- Nb2N in P-31m, K on Nb's site: r²SCAN partial charge on potassium from Bader analysis 0.52 e, K magnetic moment 0 Bohr magnetons, relaxation volume 7.6 Å³, minimum K-N distance 2.35 Å, minimum K-Nb distance 3.00 Å
- K on Ni's site in amorphous Ni50Ta50, mean over sites: r²SCAN (remark: a learned potential made the glass) atoms-in-molecules (AIM) charge on K 0.46 e, K Bader volume 13.4 Å³, μ(K) 0 Bohr magnetons, distance from K to its nearest neighbor 2.55 Å
- niobium diboride (NbB$_{2}$) in No. 191, substitutional K on the Nb site ($\mathrm{K_{Nb}}$): r²SCAN partial charge on potassium from Bader analysis 0.48 e, K magnetic moment 0 Bohr magnetons, relaxation volume 6.7 Å³, minimum K-B distance 2.50 Å, minimum K-Nb distance 3.12 Å
- nickel monoaluminide (NiAl) in No. 221, K diffusing by the vacancy mechanism, Al-site substitutional–vacancy pair, vacancy also on the Al site: r²SCAN Q$_{B}$(K, TS) from Bader charge analysis 0.50 e, K magnetic moment at the saddle point 0 Bohr magnetons, saddle-point relaxation volume 14.5 Å³, nearest potassium-nickel distance at the transition state 2.55 Å, nearest potassium-aluminum distance at the transition state 2.91 Å